Computed values

compound & space group & case & theory & remark & result \\
\hline
isolated neutral Cr–Co atom pair & - & CM-frame energies, classical scattering off the repulsive wall of the lowest electronic state found & scalar-relativistic PBE0 & not checked against measurements & momentum-transfer cross section (at 100 eV) 2.90 Å²; momentum-transfer cross section (at 300 eV) 1.83 Å²; momentum-transfer cross section (at 1000 eV) 1.01 Å²; momentum-transfer cross section (at 3000 eV) 0.530 Å² \\
an isolated pair of neutral V and Ru atoms & - & lowest electronic state found, classical scattering by the repulsive part of the potential, by centre-of-mass energy & scalar-relativistic r2SCAN & not checked against measurements & momentum-transfer cross section (at 100 eV) 3.54 Å²; momentum-transfer cross section (at 300 eV) 2.33 Å²; momentum-transfer cross section (at 1000 eV) 1.35 Å²; momentum-transfer cross section (at 3000 eV) 0.697 Å² \\
amorphous Al2O3 with 7.2 OH groups/nm² & - & N atom (bonded to H and 2 C, and to Al of the surface) of intact adsorbed HNMe2, adsorption density 0.90 nm⁻² & HSE06 ΔSCF on r2SCAN+rVV10 geometries & not checked against measurements; one small patch, and a learned potential made the glass; the surface is metastable, as it has a lower form & core-level N 1s binding-energy shift (relative to N bonded to H and 2 C in gaseous HNMe2) 1.09 eV \\
dissociative ionization of gas-phase MoO2Cl(OH) by electron impact to give MoO2(OH)⁺ + Cl + 2e⁻ & - & - & CCSD(T)//ωB97X-D3(BJ) & not checked against measurements; some of this molecule's thresholds have a large triples correction & thermochemical threshold energy at 0 K 13.17 eV \\
amorphous Ga-Zn oxide (Ga:Zn = 5:1) & - & Ga atom (with a share of the trapped electrons; neighbours O at 1.92, 2.07 and 2.16 Å; H at 1.70 Å; nearest metal Ga at 2.54 Å; 1.17 Å from the defect) at an O vacancy holding one H (charge -1; as H on metal; the missing O was bonded to 2 Ga and 1 Zn; nearest metals Ga at 1.2 Å, Ga at 1.8 Å, Zn at 2.5 Å, Ga at 3.3 Å and Ga at 3.3 Å) & LAK ΔSCF on r2SCAN geometries & not checked against measurements; a learned potential made the glass; metals trap two of the electrons, and in HSE06 such forms are almost never as stable as charge +1; without the cell's charged background, about 0.2 eV higher per unit of positive charge & core-level Ga 2p binding-energy shift (relative to its element's mean in the defect-free film) -0.59 eV \\
reduced-density amorphous InGaZnO4 (ρ = 5.53 g cm⁻³) & - & O atom (bonded to 1 Ga and 2 Zn; 3.84 Å from the defect) at an O vacancy holding two H (charge +2; as one H on metal and a hydroxyl; the missing O was bonded to 2 In and 1 Zn; nearest metals In at 2.1 Å, In at 2.1 Å, Zn at 2.6 Å, Zn at 3.6 Å and Zn at 3.6 Å) & HSE06 on r2SCAN geometries & such values missed their lab check; a learned potential made the glass & quadrupole coupling C_Q of ¹⁷O 4.68 MHz \\
amorphous In-Ga-Zn oxide (In:Ga:Zn = 2:1:2) & - & In atom (bonded to 5 O at 2.08 to 2.22 Å), defect-free, quenched sample 1 & r2SCAN with semicore states & such values missed their lab check, which had only other elements; a learned potential made the glass & quadrupole coupling C_Q of ¹¹⁵In 390 MHz \\
amorphous Ta2O5 with 4.7 OH per nm² & - & reaction [C2H5O]* + MoCl5 → Cl* + [C2H5O]MoCl4 at a full inhibitor layer of ethanol (bound by EtOH + OH* → C2H5O* + H2O; 4.7 per nm²), less one molecule per cell,, 1.27 nm² cell, gas at 10 Pa & transition-state theory on optB88-vdW//r2SCAN+rVV10 & not checked against measurements; from a constrained structure, not a true saddle; in the adsorbed product the ligand only bridges to the surface; one patch of a glass that a learned potential made; the separated products may be too high; the slab has a lower form; the top may be a constrained point on the way into the layer; with estimated vibrations & log10 of the net rate per site in s⁻¹, ignoring competing reactions (250 °C) 2.5; log10 of the net rate per site in s⁻¹, ignoring competing reactions (400 °C) 1.8; log10 of the net rate per site in s⁻¹, ignoring competing reactions (550 °C) 1.4 \\
clean Al(111) surface & - & C atom (bonded to 2 O and C, and to Al of the surface) of intact adsorbed acetic acid, adsorption density 0.91 nm⁻² & r2SCAN+rVV10 & - & shortest bond length C-O 1.36 Å; longest bond length C-O 1.59 Å; bond length C-C 1.50 Å; bond length C-Al (to the surface) 2.10 Å; height above the adsorbate-free surface's top heavy atom 2.0 Å \\
gaseous PbF3 & - & name: lead trifluoride & ωB97X-D3(BJ) & - & zero-point energy 0.121 eV \\
amorphous SiO2 with 4.1 OH groups/nm² & - & C atom (in CH3In; bonded to 3 H and In) of the adsorbed product of the step O-H* + O-InMe2* → (O)2InMe* + CH4 (earlier: InMe3 binds at O-H and loses Me as CH4), adsorption density 0.69 nm⁻² & HSE06 ΔSCF on r2SCAN+rVV10 geometries & not checked against measurements; one small patch, and a learned potential made the glass; the surface is metastable, as it has a lower form; the product may have lower forms & core-level C 1s binding-energy shift (relative to C bonded to 3 H and In in gaseous InMe3) 1.17 eV \\
gas-phase dissociative electron attachment e⁻ + CoCl2(py) → CoCl(py)⁻ + Cl & - & py: pyridine & ωB97M-V//ωB97X-D3(BJ) & not checked against measurements; a ground state's spin is unsure; spin-contaminated & thermochemical threshold energy at 0 K 2.80 eV \\
reaction HfCpCl2* → HfCpCl* + Cl* on HfN(100) & - & - & non-spin-polarized r2SCAN+rVV10//rev-vdW-DF2 & the same calculation in rev-vdW-DF2 missed its lab check; these minima needn't be the lowest & forward barrier from the local minimum just before the transition state 0.441 eV; reverse barrier from the local minimum just after the transition state 0.484 eV \\
unsupported (001) nanosheet comprising 6 cationic layers of t-HfO2 (P42/nmc) & - & Miller indices referred to a 3.6 × 3.6 × 5.2 Å cell, under +1.5% biaxial strain, clean surfaces & r2SCAN+rVV10 & not checked against measurements; it may have no barrier to the lower form; only metastable & effective coordination number in cation layer 1 (counted from the surface, mean of both faces) 4.8; effective coordination number in cation layer 2 (counted from the surface, mean of both faces) 5.9; effective coordination number in cation layer 3 (counted from the surface, mean of both faces) 6.0 \\
perovskite SrTiO3 with 1 Sr replaced by Mg in a supercell of 4 formula units & - & stress-free, space group Pm, pseudocubic axes a ≤ b ≤ c, single domain at 0 K and fixed strain & DFT-PBEsol & the same calculation in r2SCAN+rVV10 missed its lab check; the cell is polar, so this may be a frozen ferroelectric's response; omits the quantum motion that keeps real SrTiO3 non-polar & lowest principal static permittivity 24.1; middle principal static permittivity 63.9; highest principal static permittivity 112 \\
Ta & Im-3m, cubic & [111] tensile test at a constant confining pressure of 4 GPa, other stresses relaxed, stress and strain measured from the hydrostatically compressed state & DFT-PBEsol & past the first instability in r2SCAN & true tensile stress (at 22.5% tensile strain) 26.5 GPa; true tensile stress (at 25% tensile strain) 28.5 GPa; true tensile stress (at 27.5% tensile strain) 30.2 GPa; true tensile stress (at 30% tensile strain) 31.5 GPa; true tensile stress (at 32.5% tensile strain) 32.3 GPa; true tensile stress (at 35% tensile strain) 32.5 GPa \\
gaseous SMe & - & name: methanethiyl radical & ωB97X-D3(BJ) & - & Hirshfeld charge on the CH3 group 0.04 e; Hirshfeld charge on the S atom -0.04 e; Hirshfeld spin population on the CH3 group 0.10; Hirshfeld spin population on the S atom 0.90 \\
zinc blende BP & - & point defect O_P, charge state -1, off-center O, free-carrier scattering neglected, defect concentration 1×10²⁰ cm⁻³ & PBEsol (partly with r2SCAN force constants) + T-matrix and Boltzmann transport & the same calculation in r2SCAN missed its lab check on dopants that give free carriers; from a small supercell, whose images affect the defect strongly & lattice thermal conductivity at 200 K 231 W/(m K); lattice thermal conductivity at 400 K 112 W/(m K); lattice thermal conductivity at 600 K 81.3 W/(m K) \\
bare TiN(100) slab & - & reaction RuO4 → RuO3* + O* at a full inhibitor layer of benzotriazole (bound by benzotriazole → C6H4N3* + ½ H2; 5.0 per nm²), less one molecule per cell,, 1.78 nm² supercell & rev-vdW-DF2//r2SCAN+rVV10 & not checked against measurements & reaction energy (from the separated reactants to the adsorbed products) -3.58 eV \\
hydroxylated monoclinic ZrO2 (-111) surface with a bridging OH density of 4.5 nm⁻² & - & reaction O-H* + Ru(PhEt)(Et-chd) → O-Ru(PhEt)(Et-chd·H)* (Ru(PhEt)(Et-chd) = (1-ethyl-1,4-cyclohexadiene)(ethylbenzene)ruthenium), 1.33 nm² supercell & rev-vdW-DF2//r2SCAN+rVV10 & r2SCAN+rVV10 missed its lab check on barriers; a lower path may exist & activation barrier (from the adsorbed state) 1.29 eV; transition-state energy (relative to the separated reactants) 0.41 eV \\
fragmentation of surface-bound Al(CH3)3 into surface-bound Al(CH3)2 and CH3 on NiAl(110) with Al/Ni termination and a pre-existing Ni adlayer of 22.4 atoms nm⁻² & - & surface cell area 0.94 nm² & rev-vdW-DF2 & this method missed its lab check on clean surfaces' barriers; the surface itself rearranges & energy of the transition state relative to the gas-phase reactant -2.12 eV; energy of the transition state less that on the clean surface, both relative to the gas -1.33 eV \\
gaseous SbH2(tBu) & - & name: (tert-butyl)dihydridoantimony & ωB97M-V//ωB97X-D3(BJ) & not checked against measurements; the ion is at best metastable & adiabatic electron affinity -0.57 eV; anion vertical detachment energy 0.64 eV \\
amorphous 4:1:1 indium-gallium-zinc oxide & - & In atom (bonded to 6 O at 2.12 to 2.44 Å), quenched sample no. 4, free of defects & DFT (r2SCAN) & such values missed their lab check, which had only other elements; a learned potential made the glass & quadrupole coupling C_Q of ¹¹⁵In 269 MHz; field-gradient asymmetry η 0.15 \\
WSi2 & I4/mmm, tetragonal & tungsten vacancy migration, self-diffusion, element-rich limits from the pure elements or the onset of spontaneous vacancy formation, other compounds neglected & RPBE on r2SCAN geometries & the same calculation in r2SCAN missed its lab check; may not be converged with the cell's size; a structure wasn't relaxed in its final electronic state; diffusion in real samples may be far faster & activation energy of diffusion with equilibrium vacancies (W-rich) 9.43 eV; activation energy of diffusion with equilibrium vacancies (Si-rich) 8.52 eV \\
gas-phase reaction W(NEt2)5 → WH(NEt2)4 + EtN=CHMe & - & - & transition-state theory on r2SCAN-D4//PBE0-D3(BJ) & not checked against measurements & log10 of the high-pressure rate constant in s⁻¹ (200 °C) -2.7; log10 of the high-pressure rate constant in s⁻¹ (300 °C) 0.1; log10 of the high-pressure rate constant in s⁻¹ (400 °C) 2.1 \\
isolated neutral Mg–Ge atom pair & - & lowest potential curve found, separated-atom asymptote set to zero & scalar-relativistic ωB97M-V & not checked against measurements & interaction energy (0.2 Å apart) 7351.4 eV; interaction energy (0.25 Å apart) 4650.3 eV; interaction energy (0.3 Å apart) 3044.4 eV; interaction energy (0.35 Å apart) 2063.9 eV; interaction energy (0.4 Å apart) 1441.1 eV; interaction energy (0.45 Å apart) 1036.5 eV \\
gas-phase dissociative electron attachment e⁻ + NbEtCl4 → NbCl4⁻ + C2H5 & - & - & PBE0-D3(BJ)//ωB97X-D3(BJ) & not checked against measurements & thermochemical threshold energy at 0 K -1.04 eV \\
amorphous In-Ga-Zn oxide (In:Ga:Zn = 1:1:2) & - & In atom (neighbours O at 2.08, 2.12, 2.12 and 2.18 Å; nearest metal Zn at 2.81 Å; 1.96 Å from the defect) with the most spin in its sphere at an O vacancy (charge +1; the missing O was bonded to 3 In and 1 Zn; nearest metals In at 2.0 Å, Zn at 2.0 Å, In at 2.4 Å, In at 2.8 Å and Zn at 3.7 Å) & DFT (r2SCAN) & a learned potential made the glass; this form is never the stable one in HSE06 & net s spin on the atom (in its PAW sphere) 0.074 electrons; net p spin on the atom (in its PAW sphere) 0.052 electrons; net d spin on the atom (in its PAW sphere) 0.009 electrons \\
Si(111), with one H on each top Si atom & - & ordered monolayer of the alkene C10H20 (Si-H* + R-CH=CH2 → Si-CH2CH2R*, R = octyl), 3.91 molecules per nm², 2 per cell & rev-vdW-DF2 & this kind of calculation missed its lab check & monolayer thickness (from the uncoated surface's top atom to the molecules', not counting H) 9.8 Å \\
Si22C22O33H66 supercell representing low-k OSG (SiCOH) with one terminal methyl per Si & - & one CO molecule, deepest energy well in a single cell, centered 2.7 Å from the closest atom of the undisturbed matrix, with a closest contact of 2.52 Å between O and H & rev-vdW-DF2 on r2SCAN+rVV10 geometries & not checked against measurements; the glass is a bond-switching model & solution energy (from the free gas, negative if bound) -0.23 eV \\
clean Cu(111) surface & - & RuO4 adsorbed on a full inhibitor layer of acetic acid (bound by AcOH → C2H3O2* + ½ H2; 6.7 per nm²), less one molecule per cell,, 1.48 nm² supercell & transition-state theory on rev-vdW-DF2//r2SCAN+rVV10 & not checked against measurements; the inhibitors move aside, over an unknown barrier; with estimated vibrations & Arrhenius activation energy of molecular desorption (250 °C) 1.54 eV; log10 of the rate constant of molecular desorption in s⁻¹ (150 °C) -1.3; log10 of the rate constant of molecular desorption in s⁻¹ (250 °C) 2.2; log10 of the rate constant of molecular desorption in s⁻¹ (350 °C) 4.6 \\
H-passivated Si0.5Ge0.5(100)-2×1 (1 H/dimer atom) at an added O coverage of 6.5 atoms nm⁻² & - & removal of one surface atom as SiO(g), 1.23 nm² surface cell & RPBE//r2SCAN+rVV10 & not checked against measurements; a rebuilt layer, which a real surface needn't reach; an upper bound; one random arrangement of the alloy & removal energy (at the easiest site found, with any ligands taken from the surface) 3.00 eV \\